Relaxed structures from a DFT study of the reaction N-H* + SnCl4 → N-SnCl3* + HCl (first ligand exchange) on β-Si3N4(0001) with 6.0 NH2 and 6.0 NH per nm²

They can include metastable forms, forms that only their symmetry keeps from distorting, and reference structures, such as a clean host or a free molecule. Many lattices were held, and may come from another functional. Learned potentials proposed many of the starting structures, and made any amorphous part.

A slab (4 Cl, 45 H, 69 N, 45 Si and 1 Sn atoms), relaxed in r2SCAN+rVV10 with the first 60 atoms held:
164
Lattice="13.1581 0 0 -6.5791 11.3953 0 0 0 27.5" pbc="T T F"
H 10.907 0.976 6
H 6.859 1.361 6
H 1.971 1.461 6
H 4.328 4.775 6
H 0.28 5.159 6
H 8.55 5.26 6
H -2.251 8.573 6
H 6.859 8.958 6
H 1.971 9.058 6
H 4.546 1.866 6.36
H -0.657 2.727 6.36
H 9.269 3.005 6.359
H -2.033 5.664 6.36
H 5.922 6.525 6.36
H 2.689 6.803 6.359
H 4.546 9.463 6.36
H -0.657 10.323 6.36
H -3.89 10.602 6.359
N 8.772 0 7.197
Si 10.487 0.212 7.197
Si 7.731 1.379 7.197
Si 1.52 2.207 7.197
N -0.203 2.392 7.197
N 4.609 2.426 7.197
N 8.752 2.779 7.197
N 2.193 3.798 7.197
Si 3.908 4.011 7.197
Si 1.152 5.177 7.197
Si 8.099 6.006 7.197
N -1.97 6.225 7.197
N 6.376 6.191 7.197
N 2.173 6.577 7.197
N -4.386 7.597 7.197
Si -2.672 7.809 7.197
Si 7.731 8.975 7.197
Si 1.52 9.804 7.197
N -0.203 9.989 7.197
N 4.609 10.023 7.197
N -4.406 10.375 7.197
N 4.386 0 8.649
N 10.985 1.02 8.649
N 1.97 1.372 8.649
N 6.783 1.406 8.649
Si 5.059 1.591 8.649
Si -1.152 2.42 8.649
Si 9.251 3.586 8.649
N -2.193 3.799 8.649
N 4.406 4.818 8.649
N 0.203 5.205 8.649
N 8.549 5.171 8.649
Si -1.52 5.389 8.649
Si 5.427 6.218 8.649
Si 2.672 7.384 8.649
N 4.386 7.597 8.649
N -2.173 8.617 8.649
N 1.97 8.969 8.649
N 6.782 9.003 8.649
Si 5.059 9.188 8.649
Si -1.152 10.017 8.649
Si -3.908 11.183 8.649
Si 10.495 0.2 10.108
Si 7.739 1.392 10.105
Si 1.501 2.212 10.101
N -0.224 2.39 10.097
N 4.623 2.419 10.09
N 8.766 2.788 10.093
N 2.191 3.802 10.126
Si 3.913 3.999 10.1
Si 1.157 5.19 10.104
Si 8.088 6.005 10.102
N -1.958 6.211 10.095
N 6.364 6.188 10.09
N 2.183 6.592 10.094
N -4.384 7.597 10.125
Si -2.664 7.795 10.101
Si 7.74 8.987 10.102
Si 1.502 9.804 10.097
N -0.219 9.99 10.091
N 4.613 10.006 10.1
N -4.403 10.392 10.09
N 2.192 11.389 10.142
Si 2.689 7.391 11.546
Si -1.193 10.023 11.532
Si -3.922 11.214 11.546
N 4.373 0.017 11.617
N 10.984 0.991 11.57
N 1.944 1.388 11.554
N 6.804 1.421 11.561
Si 5.082 1.594 11.551
Si -1.166 2.402 11.565
Si 9.252 3.6 11.556
N -2.187 3.8 11.646
N 4.412 4.8 11.552
N 0.225 5.243 11.567
N 8.53 5.169 11.553
Si -1.5 5.39 11.562
Si 5.425 6.199 11.552
N 4.398 7.594 11.631
N -2.163 8.602 11.552
N 1.93 8.957 11.569
N 6.802 9.018 11.557
Si 5.086 9.18 11.558
N -0.155 2.429 12.94
N 4.565 2.45 12.929
N 8.773 2.71 12.931
N 6.426 6.219 12.934
N -2.011 6.262 12.939
N 4.54 10.028 12.937
N -0.201 10.087 12.917
N -4.402 10.335 12.92
Si 10.483 0.215 13.046
Si 7.72 1.375 13.043
Si 1.539 2.217 13.025
Si 3.907 4.017 13.019
Si 1.155 5.168 13.03
Si 8.121 6.005 13.018
N 2.242 6.518 12.957
Si -2.681 7.835 13.023
Si 7.743 8.968 13.019
Si 1.475 9.848 12.971
N 2.2 3.807 13.172
N -4.382 7.592 13.158
N 2.187 11.375 13.226
H 3.07 6.328 13.539
H 4.164 1.818 13.623
H 9.514 2.686 13.633
H -0.504 3.09 13.636
H -2.437 5.631 13.622
H 6.074 6.887 13.622
H -3.663 10.309 13.623
H -0.515 10.81 13.571
H 4.453 9.427 13.753
H 1.988 7.835 14.098
N 10.928 1.104 14.44
N 6.72 1.323 14.424
N 2.109 1.391 14.424
N 4.336 4.93 14.406
N 0.165 5.141 14.434
N 8.688 5.175 14.418
N -2.288 8.741 14.425
N 1.566 8.739 14.427
N 6.795 8.924 14.442
H -0.549 5.849 14.537
H 0.574 8.492 14.514
H 1.79 0.446 14.59
H 11.905 1.327 14.57
H 6.05 2.057 14.596
H 8.37 4.229 14.58
H 5.298 5.179 14.577
H -1.405 9.187 14.605
H 6.199 9.691 14.713
H 10.495 0.81 15.308
H 7.077 0.913 15.277
H 2.107 1.934 15.278
H 3.828 4.761 15.263
H 0.648 4.978 15.309
H 8.683 5.713 15.274
H -2.749 8.487 15.288
H 7.206 8.491 15.256
Cl 4.208 8.149 15.965
Sn 2.073 9.11 16.488
Cl -0.098 10.158 16.659
Cl 3.086 11.02 17.415
Cl 1.391 7.246 17.73

A slab (4 Cl, 45 H, 69 N, 45 Si and 1 Sn atoms), relaxed in r2SCAN+rVV10 with the first 60 atoms held:
164
Lattice="13.1581 0 0 -6.5791 11.3953 0 0 0 27.5" pbc="T T F"
H 10.907 0.976 6
H 6.859 1.361 6
H 1.971 1.461 6
H 4.328 4.775 6
H 0.28 5.159 6
H 8.55 5.26 6
H -2.251 8.573 6
H 6.859 8.958 6
H 1.971 9.058 6
H 4.546 1.866 6.36
H -0.657 2.727 6.36
H 9.269 3.005 6.359
H -2.033 5.664 6.36
H 5.922 6.525 6.36
H 2.689 6.803 6.359
H 4.546 9.463 6.36
H -0.657 10.323 6.36
H -3.89 10.602 6.359
N 8.772 0 7.197
Si 10.487 0.212 7.197
Si 7.731 1.379 7.197
Si 1.52 2.207 7.197
N -0.203 2.392 7.197
N 4.609 2.426 7.197
N 8.752 2.779 7.197
N 2.193 3.798 7.197
Si 3.908 4.011 7.197
Si 1.152 5.177 7.197
Si 8.099 6.006 7.197
N -1.97 6.225 7.197
N 6.376 6.191 7.197
N 2.173 6.577 7.197
N -4.386 7.597 7.197
Si -2.672 7.809 7.197
Si 7.731 8.975 7.197
Si 1.52 9.804 7.197
N -0.203 9.989 7.197
N 4.609 10.023 7.197
N -4.406 10.375 7.197
N 4.386 0 8.649
N 10.985 1.02 8.649
N 1.97 1.372 8.649
N 6.783 1.406 8.649
Si 5.059 1.591 8.649
Si -1.152 2.42 8.649
Si 9.251 3.586 8.649
N -2.193 3.799 8.649
N 4.406 4.818 8.649
N 0.203 5.205 8.649
N 8.549 5.171 8.649
Si -1.52 5.389 8.649
Si 5.427 6.218 8.649
Si 2.672 7.384 8.649
N 4.386 7.597 8.649
N -2.173 8.617 8.649
N 1.97 8.969 8.649
N 6.782 9.003 8.649
Si 5.059 9.188 8.649
Si -1.152 10.017 8.649
Si -3.908 11.183 8.649
Si 10.495 0.199 10.108
Si 7.74 1.389 10.106
Si 1.5 2.21 10.1
N -0.225 2.394 10.098
N 4.626 2.424 10.093
N 8.766 2.787 10.093
N 2.189 3.801 10.126
Si 3.912 4 10.099
Si 1.155 5.185 10.101
Si 8.091 6.004 10.102
N -1.959 6.212 10.094
N 6.365 6.183 10.09
N 2.191 6.583 10.1
N -4.385 7.595 10.122
Si -2.666 7.798 10.101
Si 7.742 8.987 10.102
Si 1.499 9.805 10.104
N -0.22 9.99 10.087
N 4.616 10.005 10.101
N -4.404 10.394 10.089
N 2.194 11.388 10.138
Si 2.709 7.426 11.511
N -2.167 8.606 11.547
Si -1.191 10.026 11.531
Si -3.919 11.215 11.545
N 4.373 0.021 11.611
N 10.988 0.988 11.57
N 1.946 1.392 11.553
N 6.806 1.42 11.561
Si 5.09 1.592 11.552
Si -1.171 2.4 11.564
Si 9.245 3.593 11.561
N -2.192 3.799 11.649
N 4.393 4.816 11.554
N 8.53 5.167 11.554
N 0.221 5.251 11.566
Si -1.515 5.391 11.561
Si 5.434 6.2 11.552
N 4.408 7.597 11.63
N 1.925 8.953 11.573
N 6.809 9.019 11.559
Si 5.097 9.19 11.562
N -0.15 2.439 12.933
N 4.579 2.454 12.934
N 8.764 2.701 12.934
N 6.427 6.221 12.938
N -2.011 6.264 12.94
N 4.554 10.027 12.943
N -0.202 10.085 12.899
N -4.398 10.343 12.921
Si 10.478 0.208 13.047
Si 7.723 1.35 13.047
Si 1.54 2.215 13.023
Si 3.916 4.01 13.017
Si 1.119 5.129 13.031
Si 8.125 6.009 13.019
N 2.245 6.547 13
Si -2.677 7.843 13.023
Si 7.75 8.975 13.024
Si 1.471 9.813 13.028
N 2.203 3.816 13.157
N -4.379 7.596 13.152
N 2.191 11.36 13.205
H 3.111 6.256 13.51
H 4.202 1.822 13.641
H 9.506 2.679 13.637
H -2.453 5.638 13.618
H 6.087 6.91 13.612
H -3.654 10.311 13.619
H -0.54 10.756 13.592
H -0.535 3.029 13.668
H 1.909 7.351 13.663
H 4.42 9.414 13.747
N 10.925 1.105 14.438
N 6.735 1.291 14.438
N 2.11 1.405 14.427
N 4.295 4.969 14.385
N 0.173 5.188 14.445
N 8.697 5.179 14.414
N -2.299 8.749 14.427
N 1.563 8.722 14.392
N 6.818 8.927 14.447
H -0.568 5.874 14.504
H 0.572 8.491 14.508
H 1.809 0.454 14.587
H 11.909 1.27 14.595
H 8.383 4.232 14.578
H 5.241 5.272 14.562
H 6.096 2.038 14.656
H -1.399 9.135 14.664
H 6.17 9.648 14.72
H 3.778 4.827 15.241
H 7.08 0.823 15.267
H 10.473 0.8 15.295
H 2.092 1.946 15.282
H 0.662 5.099 15.327
H 8.707 5.715 15.272
H 7.187 8.448 15.254
H -2.807 8.511 15.268
Cl 4.266 8.062 15.924
Sn 2.074 8.994 16.373
Cl -0.115 10.016 16.761
Cl 3.086 10.919 17.3
Cl 1.439 7.056 17.555

A slab (4 Cl, 45 H, 69 N, 45 Si and 1 Sn atoms), relaxed in r2SCAN+rVV10 with the first 60 atoms held:
164
Lattice="13.1581 0 0 -6.5791 11.3953 0 0 0 27.5" pbc="T T F"
H 10.907 0.976 6
H 6.859 1.361 6
H 1.971 1.461 6
H 4.328 4.775 6
H 0.28 5.159 6
H 8.55 5.26 6
H -2.251 8.573 6
H 6.859 8.958 6
H 1.971 9.058 6
H 4.546 1.866 6.36
H -0.657 2.727 6.36
H 9.269 3.005 6.359
H -2.033 5.664 6.36
H 5.922 6.525 6.36
H 2.689 6.803 6.359
H 4.546 9.463 6.36
H -0.657 10.323 6.36
H -3.89 10.602 6.359
N 8.772 0 7.197
Si 10.487 0.212 7.197
Si 7.731 1.379 7.197
Si 1.52 2.207 7.197
N -0.203 2.392 7.197
N 4.609 2.426 7.197
N 8.752 2.779 7.197
N 2.193 3.798 7.197
Si 3.908 4.011 7.197
Si 1.152 5.177 7.197
Si 8.099 6.006 7.197
N -1.97 6.225 7.197
N 6.376 6.191 7.197
N 2.173 6.577 7.197
N -4.386 7.597 7.197
Si -2.672 7.809 7.197
Si 7.731 8.975 7.197
Si 1.52 9.804 7.197
N -0.203 9.989 7.197
N 4.609 10.023 7.197
N -4.406 10.375 7.197
N 4.386 0 8.649
N 10.985 1.02 8.649
N 1.97 1.372 8.649
N 6.783 1.406 8.649
Si 5.059 1.591 8.649
Si -1.152 2.42 8.649
Si 9.251 3.586 8.649
N -2.193 3.799 8.649
N 4.406 4.818 8.649
N 0.203 5.205 8.649
N 8.549 5.171 8.649
Si -1.52 5.389 8.649
Si 5.427 6.218 8.649
Si 2.672 7.384 8.649
N 4.386 7.597 8.649
N -2.173 8.617 8.649
N 1.97 8.969 8.649
N 6.782 9.003 8.649
Si 5.059 9.188 8.649
Si -1.152 10.017 8.649
Si -3.908 11.183 8.649
Si 10.493 0.203 10.102
Si 7.741 1.39 10.104
Si 1.504 2.206 10.099
N -0.22 2.395 10.094
N 4.624 2.42 10.098
N 8.764 2.787 10.091
N 2.188 3.8 10.124
Si 3.912 4.001 10.103
Si 1.152 5.181 10.097
Si 8.095 6.006 10.102
N -1.957 6.216 10.093
N 6.367 6.182 10.093
N 2.184 6.583 10.097
N -4.383 7.599 10.115
Si -2.667 7.801 10.102
Si 7.738 8.985 10.106
Si 1.502 9.805 10.101
N -0.218 9.986 10.094
N 4.604 10.005 10.099
N -4.399 10.391 10.093
N 2.192 11.388 10.137
N 1.957 1.382 11.549
N 8.55 5.177 11.545
Si 2.721 7.422 11.499
Si -1.174 10.012 11.548
N 4.386 0.01 11.639
N 10.973 1.012 11.551
N 6.805 1.413 11.559
Si 5.088 1.59 11.558
Si -1.17 2.408 11.554
Si 9.247 3.602 11.553
N -2.189 3.803 11.645
N 4.382 4.822 11.557
N 0.213 5.247 11.56
Si -1.523 5.396 11.563
Si 5.439 6.2 11.56
N 4.409 7.592 11.611
N -2.162 8.603 11.554
N 1.944 8.954 11.573
N 6.801 9.015 11.558
Si 5.088 9.193 11.563
Si -3.913 11.201 11.554
N -0.145 2.432 12.922
N 4.596 2.462 12.945
N 8.766 2.714 12.928
N 6.432 6.193 12.931
N -0.166 10.042 12.927
N 4.539 10.026 12.946
N -4.405 10.34 12.937
Si 10.498 0.215 13.027
Si 7.73 1.367 13.033
Si 1.547 2.208 13.013
Si 3.925 4.018 13.027
Si 1.111 5.103 13.014
Si 8.126 5.995 13.028
N -2.015 6.26 12.951
N 2.246 6.526 12.982
Si -2.697 7.833 13.02
Si 7.733 8.967 13.037
Si 1.525 9.833 13.018
N 2.203 3.805 13.137
N 8.766 7.594 13.12
N 2.209 11.387 13.192
H 3.113 6.209 13.495
H 9.508 2.7 13.63
H -2.497 5.643 13.618
H 1.918 7.28 13.632
H -3.64 10.272 13.612
H -0.492 10.747 13.594
H 4.209 1.833 13.65
H -0.53 3.022 13.657
H 5.104 9.694 13.746
H 6.033 6.552 13.802
N 10.954 1.126 14.412
N 6.738 1.275 14.433
N 2.121 1.412 14.422
N 4.207 4.984 14.412
N 0.176 5.185 14.43
N 8.724 5.186 14.421
N -2.315 8.746 14.428
N 1.703 8.803 14.44
N 6.766 9.105 14.438
H 8.401 4.23 14.512
H -0.612 5.816 14.482
H 1.884 0.442 14.57
H 11.94 1.288 14.561
H 6.121 2.049 14.636
H 0.757 8.464 14.637
H -1.39 9.091 14.625
H 5.094 5.295 14.817
H 6.858 9.966 14.959
H 6.649 8.31 15.085
H 3.578 4.795 15.185
H 8.398 5.691 15.25
H 10.514 0.834 15.276
H 7.198 0.95 15.275
H 2.121 1.943 15.282
H 0.63 5.037 15.321
H -2.822 8.489 15.266
Cl 6.281 6.553 16.216
Sn 2.439 9.064 16.295
Cl 4.513 9.929 16.708
Cl 2.195 6.988 17.278
Cl 0.964 10.513 17.368

A slab (4 Cl, 45 H, 69 N, 45 Si and 1 Sn atoms), relaxed in r2SCAN+rVV10 with the first 60 atoms held:
164
Lattice="13.1581 0 0 -6.5791 11.3953 0 0 0 27.5" pbc="T T F"
H 10.907 0.976 6
H 6.859 1.361 6
H 1.971 1.461 6
H 4.328 4.775 6
H 0.28 5.159 6
H 8.55 5.26 6
H -2.251 8.573 6
H 6.859 8.958 6
H 1.971 9.058 6
H 4.546 1.866 6.36
H -0.657 2.727 6.36
H 9.269 3.005 6.359
H -2.033 5.664 6.36
H 5.922 6.525 6.36
H 2.689 6.803 6.359
H 4.546 9.463 6.36
H -0.657 10.323 6.36
H -3.89 10.602 6.359
N 8.772 0 7.197
Si 10.487 0.212 7.197
Si 7.731 1.379 7.197
Si 1.52 2.207 7.197
N -0.203 2.392 7.197
N 4.609 2.426 7.197
N 8.752 2.779 7.197
N 2.193 3.798 7.197
Si 3.908 4.011 7.197
Si 1.152 5.177 7.197
Si 8.099 6.006 7.197
N -1.97 6.225 7.197
N 6.376 6.191 7.197
N 2.173 6.577 7.197
N -4.386 7.597 7.197
Si -2.672 7.809 7.197
Si 7.731 8.975 7.197
Si 1.52 9.804 7.197
N -0.203 9.989 7.197
N 4.609 10.023 7.197
N -4.406 10.375 7.197
N 4.386 0 8.649
N 10.985 1.02 8.649
N 1.97 1.372 8.649
N 6.783 1.406 8.649
Si 5.059 1.591 8.649
Si -1.152 2.42 8.649
Si 9.251 3.586 8.649
N -2.193 3.799 8.649
N 4.406 4.818 8.649
N 0.203 5.205 8.649
N 8.549 5.171 8.649
Si -1.52 5.389 8.649
Si 5.427 6.218 8.649
Si 2.672 7.384 8.649
N 4.386 7.597 8.649
N -2.173 8.617 8.649
N 1.97 8.969 8.649
N 6.782 9.003 8.649
Si 5.059 9.188 8.649
Si -1.152 10.017 8.649
Si -3.908 11.183 8.649
N 8.77 0 10.132
Si 10.492 0.205 10.104
Si 7.738 1.394 10.104
Si 1.505 2.207 10.102
N -0.22 2.388 10.094
N 4.621 2.412 10.096
N 8.762 2.791 10.093
N 2.192 3.798 10.126
Si 3.912 3.995 10.1
Si 1.157 5.186 10.102
Si 8.087 6.007 10.1
N -1.961 6.212 10.092
N 6.361 6.19 10.093
N 2.177 6.592 10.093
N -4.385 7.597 10.123
Si -2.664 7.797 10.1
Si 7.74 8.987 10.102
Si 1.505 9.809 10.091
N -0.218 9.985 10.099
N 4.61 10.008 10.101
N -4.397 10.391 10.094
Si 2.674 7.394 11.547
N 10.974 1.01 11.556
N 1.958 1.381 11.554
N 6.803 1.421 11.561
Si 5.083 1.589 11.561
Si -1.165 2.408 11.557
Si 9.251 3.604 11.553
N -2.189 3.801 11.642
N 4.403 4.803 11.551
N 0.216 5.227 11.556
N 8.527 5.171 11.55
Si -1.505 5.388 11.555
Si 5.417 6.199 11.551
N 4.388 7.591 11.645
N -2.167 8.596 11.554
N 1.96 8.976 11.552
N 6.798 9.009 11.557
Si 5.081 9.18 11.556
Si -1.167 9.999 11.562
Si -3.908 11.205 11.554
N 4.394 0 11.65
N -0.153 2.42 12.932
N 4.566 2.459 12.936
N 8.764 2.733 12.935
N 6.418 6.205 12.934
N -2.012 6.253 12.936
N 2.179 6.532 12.948
N 4.561 10.05 12.934
N -4.405 10.333 12.932
Si 10.495 0.237 13.037
Si 7.722 1.389 13.037
Si 1.541 2.213 13.02
Si 3.897 4.025 13.017
Si 1.135 5.16 13.023
Si 8.115 5.997 13.017
Si -2.69 7.819 13.018
Si 7.743 8.963 13.014
Si 1.528 9.862 12.963
N -0.158 10 12.957
N 8.764 7.584 13.148
N 8.78 0.012 13.192
N 2.192 3.807 13.169
H 4.161 1.827 13.629
H 9.506 2.71 13.635
H -0.502 3.08 13.629
H -2.42 5.619 13.625
H 2.976 6.394 13.579
H 6.037 6.828 13.643
H -3.648 10.277 13.617
H -0.502 10.667 13.651
H 4.857 9.597 13.794
H 1.626 7.935 14.276
H 3.032 8.718 14.312
N 10.947 1.103 14.441
N 6.73 1.32 14.425
N 2.115 1.394 14.422
N 4.315 4.947 14.415
N 0.148 5.108 14.431
N 8.676 5.183 14.427
N -2.309 8.73 14.414
N 2.024 8.881 14.415
N 6.789 8.95 14.45
H 1.838 0.435 14.574
H 11.919 1.333 14.582
H 6.045 2.043 14.585
H 8.363 4.24 14.609
H 5.292 5.123 14.604
H -0.53 5.845 14.569
H -1.36 8.974 14.65
H 6.451 9.819 14.842
H 7.124 8.363 15.202
H 10.483 0.846 15.305
H 7.133 0.976 15.286
H 2.096 1.929 15.281
H 3.819 4.702 15.261
H 0.64 4.905 15.293
H 8.711 5.734 15.274
H -2.824 8.492 15.252
Cl 4.324 8.814 16.472
Sn 1.978 9.386 16.533
Cl -0.31 10.057 16.522
Cl 9.131 0.155 17.294
Cl 1.47 7.417 17.704

A slab (4 Cl, 45 H, 69 N, 45 Si and 1 Sn atoms), relaxed in r2SCAN+rVV10 with the first 60 atoms held:
164
Lattice="13.1581 0 0 -6.5791 11.3953 0 0 0 27.5" pbc="T T F"
H 10.907 0.976 6
H 6.859 1.361 6
H 1.971 1.461 6
H 4.328 4.775 6
H 0.28 5.159 6
H 8.55 5.26 6
H -2.251 8.573 6
H 6.859 8.958 6
H 1.971 9.058 6
H 4.546 1.866 6.36
H -0.657 2.727 6.36
H 9.269 3.005 6.359
H -2.033 5.664 6.36
H 5.922 6.525 6.36
H 2.689 6.803 6.359
H 4.546 9.463 6.36
H -0.657 10.323 6.36
H -3.89 10.602 6.359
N 8.772 0 7.197
Si 10.487 0.212 7.197
Si 7.731 1.379 7.197
Si 1.52 2.207 7.197
N -0.203 2.392 7.197
N 4.609 2.426 7.197
N 8.752 2.779 7.197
N 2.193 3.798 7.197
Si 3.908 4.011 7.197
Si 1.152 5.177 7.197
Si 8.099 6.006 7.197
N -1.97 6.225 7.197
N 6.376 6.191 7.197
N 2.173 6.577 7.197
N -4.386 7.597 7.197
Si -2.672 7.809 7.197
Si 7.731 8.975 7.197
Si 1.52 9.804 7.197
N -0.203 9.989 7.197
N 4.609 10.023 7.197
N -4.406 10.375 7.197
N 4.386 0 8.649
N 10.985 1.02 8.649
N 1.97 1.372 8.649
N 6.783 1.406 8.649
Si 5.059 1.591 8.649
Si -1.152 2.42 8.649
Si 9.251 3.586 8.649
N -2.193 3.799 8.649
N 4.406 4.818 8.649
N 0.203 5.205 8.649
N 8.549 5.171 8.649
Si -1.52 5.389 8.649
Si 5.427 6.218 8.649
Si 2.672 7.384 8.649
N 4.386 7.597 8.649
N -2.173 8.617 8.649
N 1.97 8.969 8.649
N 6.782 9.003 8.649
Si 5.059 9.188 8.649
Si -1.152 10.017 8.649
Si -3.908 11.183 8.649
Si 10.49 0.205 10.101
Si 7.738 1.392 10.102
Si 1.506 2.207 10.101
N -0.218 2.388 10.091
N 4.619 2.41 10.095
N 8.759 2.792 10.091
N 2.192 3.798 10.126
Si 3.913 3.995 10.099
Si 1.157 5.186 10.099
Si 8.087 6.008 10.1
N -1.963 6.214 10.091
N 6.361 6.192 10.093
N 2.178 6.593 10.093
N -4.385 7.598 10.128
Si -2.665 7.798 10.102
Si 7.739 8.986 10.103
Si 1.507 9.805 10.099
N -0.218 9.982 10.101
N 4.61 10.009 10.101
N -4.397 10.389 10.095
N 2.191 11.393 10.131
N 10.97 1.018 11.547
N 4.404 4.803 11.549
N 0.212 5.224 11.547
N 1.96 1.377 11.552
N 6.801 1.415 11.556
Si 5.081 1.585 11.559
Si -1.164 2.411 11.552
Si 9.248 3.603 11.552
N -2.192 3.802 11.64
N 8.529 5.173 11.55
Si -1.508 5.388 11.552
Si 5.416 6.201 11.551
Si 2.671 7.392 11.551
N -2.167 8.597 11.559
N 1.961 8.976 11.564
N 6.796 9.007 11.559
Si 5.078 9.185 11.558
Si -1.16 9.996 11.567
Si -3.906 11.2 11.556
N 4.387 7.594 11.652
N -2.184 11.39 11.657
N -0.15 2.424 12.924
N 4.567 2.458 12.932
N 8.755 2.733 12.932
N 6.422 6.207 12.932
N -2.023 6.252 12.932
N 2.176 6.516 12.943
N 4.572 10.073 12.932
N -4.411 10.329 12.938
Si 10.487 0.253 13.028
Si 7.719 1.384 13.03
Si 1.543 2.209 13.016
Si 3.898 4.023 13.015
Si 1.13 5.148 13.013
Si 8.116 5.997 13.018
Si -2.69 7.821 13.022
Si 7.735 8.96 13.017
Si 1.539 9.847 12.999
N -0.151 9.992 12.966
N 8.778 0.012 13.194
N 2.194 3.802 13.166
N 8.763 7.588 13.163
H 4.167 1.828 13.629
H 9.506 2.695 13.624
H -0.481 3.112 13.605
H -2.435 5.615 13.615
H 2.97 6.379 13.578
H 6.034 6.816 13.647
H -3.654 10.278 13.623
H -0.499 10.666 13.652
H 4.865 9.623 13.793
H 1.732 7.898 14.224
H 3.077 8.772 14.322
N 10.928 1.175 14.405
N 6.72 1.328 14.415
N 2.113 1.392 14.422
N 4.328 4.941 14.409
N 0.108 5.06 14.395
N 8.676 5.179 14.425
N -2.291 8.728 14.423
N 2.061 8.858 14.434
H 11.902 1.423 14.51
H -0.564 5.806 14.516
N 6.76 8.945 14.454
H 1.829 0.436 14.576
H 6.053 2.066 14.582
H 8.375 4.23 14.594
H 5.306 5.093 14.608
H -1.332 8.965 14.63
H 6.463 9.837 14.832
H 7.145 8.393 15.21
H 10.535 0.845 15.277
H 7.103 0.949 15.268
H 2.086 1.932 15.277
H 3.804 4.747 15.252
H 0.608 4.901 15.261
H 8.704 5.722 15.277
H -2.786 8.474 15.267
Cl 4.128 10 16.511
Cl -0.086 10.133 16.489
Cl 2.073 6.677 16.716
Sn 1.979 9.03 16.696
Cl 1.967 9.254 19.043

A slab (4 Cl, 45 H, 69 N, 45 Si and 1 Sn atoms), relaxed in r2SCAN+rVV10 with the first 60 atoms held:
164
Lattice="13.1581 0 0 -6.5791 11.3953 0 0 0 27.5" pbc="T T F"
H 10.907 0.976 6
H 6.859 1.361 6
H 1.971 1.461 6
H 4.328 4.775 6
H 0.28 5.159 6
H 8.55 5.26 6
H -2.251 8.573 6
H 6.859 8.958 6
H 1.971 9.058 6
H 4.546 1.866 6.36
H -0.657 2.727 6.36
H 9.269 3.005 6.359
H -2.033 5.664 6.36
H 5.922 6.525 6.36
H 2.689 6.803 6.359
H 4.546 9.463 6.36
H -0.657 10.323 6.36
H -3.89 10.602 6.359
N 8.772 0 7.197
Si 10.487 0.212 7.197
Si 7.731 1.379 7.197
Si 1.52 2.207 7.197
N -0.203 2.392 7.197
N 4.609 2.426 7.197
N 8.752 2.779 7.197
N 2.193 3.798 7.197
Si 3.908 4.011 7.197
Si 1.152 5.177 7.197
Si 8.099 6.006 7.197
N -1.97 6.225 7.197
N 6.376 6.191 7.197
N 2.173 6.577 7.197
N -4.386 7.597 7.197
Si -2.672 7.809 7.197
Si 7.731 8.975 7.197
Si 1.52 9.804 7.197
N -0.203 9.989 7.197
N 4.609 10.023 7.197
N -4.406 10.375 7.197
N 4.386 0 8.649
N 10.985 1.02 8.649
N 1.97 1.372 8.649
N 6.783 1.406 8.649
Si 5.059 1.591 8.649
Si -1.152 2.42 8.649
Si 9.251 3.586 8.649
N -2.193 3.799 8.649
N 4.406 4.818 8.649
N 0.203 5.205 8.649
N 8.549 5.171 8.649
Si -1.52 5.389 8.649
Si 5.427 6.218 8.649
Si 2.672 7.384 8.649
N 4.386 7.597 8.649
N -2.173 8.617 8.649
N 1.97 8.969 8.649
N 6.782 9.003 8.649
Si 5.059 9.188 8.649
Si -1.152 10.017 8.649
Si -3.908 11.183 8.649
Si 10.491 0.206 10.101
Si 7.74 1.393 10.1
Si 1.505 2.208 10.101
N -0.219 2.393 10.093
N 4.617 2.41 10.094
N 8.761 2.794 10.095
N 2.191 3.799 10.126
Si 3.912 3.995 10.099
Si 1.157 5.187 10.101
Si 8.087 6.007 10.101
N -1.961 6.213 10.094
N 6.362 6.19 10.093
N 2.178 6.592 10.094
N -4.385 7.598 10.126
Si -2.665 7.798 10.101
Si 7.739 8.986 10.103
Si 1.507 9.806 10.097
N -0.217 9.982 10.101
N 4.608 10.008 10.1
N -4.398 10.389 10.094
N 2.192 11.394 10.124
N 10.973 1.019 11.547
Si 5.415 6.198 11.55
N 1.959 1.377 11.55
N 6.8 1.418 11.551
Si 5.082 1.583 11.554
Si -1.165 2.413 11.554
Si 9.247 3.606 11.558
N 4.407 4.798 11.551
N 0.216 5.226 11.554
N 8.528 5.176 11.554
Si -1.504 5.394 11.561
Si 2.671 7.393 11.55
N 4.387 7.589 11.642
N -2.17 8.599 11.555
N 1.96 8.974 11.561
N 6.795 9.007 11.56
Si 5.075 9.179 11.554
Si -1.16 9.995 11.566
Si -3.906 11.201 11.553
N -2.192 3.807 11.65
N -2.184 11.389 11.651
N -0.153 2.417 12.93
N 4.569 2.448 12.93
N 8.747 2.739 12.941
N 6.418 6.208 12.934
N -2.008 6.267 12.943
N 4.569 10.055 12.933
N -4.41 10.336 12.935
Si 10.494 0.239 13.023
Si 7.719 1.379 13.022
Si 1.542 2.207 13.015
Si 3.902 4.012 13.013
Si 1.139 5.15 13.018
Si 8.114 6.001 13.021
N 2.186 6.52 12.951
Si -2.693 7.83 13.02
Si 7.739 8.967 13.017
Si 1.538 9.855 12.99
N -0.153 9.992 12.967
N 8.784 0.017 13.155
N 2.197 3.798 13.162
N 8.76 7.591 13.158
H 4.16 1.817 13.621
H 9.495 2.703 13.635
H -0.49 3.093 13.618
H -2.401 5.631 13.638
H 2.992 6.377 13.571
H -3.646 10.273 13.614
H -0.495 10.683 13.64
H 6.007 6.787 13.661
H 4.993 9.655 13.768
H 1.833 7.928 14.209
H 3.124 8.89 14.281
N 10.946 1.104 14.428
N 6.712 1.273 14.407
N 2.117 1.393 14.421
N 4.328 4.918 14.414
N 0.139 5.063 14.416
N 8.672 5.19 14.432
N -2.317 8.774 14.409
N 2.107 8.906 14.422
N 6.774 9.003 14.46
H 1.854 0.431 14.573
H 11.911 1.363 14.567
H 6.039 2.008 14.57
H 8.367 4.243 14.61
H 5.302 5.084 14.617
H -0.489 5.838 14.584
H -1.344 8.929 14.63
H 6.593 9.908 14.877
H 7.046 8.36 15.192
H -2.812 8.491 15.246
H 10.475 0.848 15.285
H 7.172 0.979 15.259
H 2.099 1.93 15.278
H 3.808 4.713 15.257
H 0.638 4.836 15.267
H 8.712 5.738 15.28
Cl 4.127 7.797 16.401
Cl 0.013 7.819 16.526
Sn 2.073 8.938 16.691
Cl 2.146 11.289 16.761
Cl 2.136 8.73 19.04
